## Sc3Rh4Zn in R-3m, No. 166
phonons alone in r2SCAN, at 300 K results
electron mean free path at 300 K: 26.9 nm
intrinsic (phonon-limited) resistivity ρ at 300 K: 6.70 micro-ohm cm

## Sr3Al3TaSi2O14 in P321
r2SCANh results
formation energy: -3.34 eV per atom

## YAlS3 in Pnma, No. 62
r²SCAN results
average volume per atom: 21.1 Å^3/atom

## Y2Zr3Si4 in P4_12_12, No. 92
r²SCAN results
bulk modulus K: 116 GPa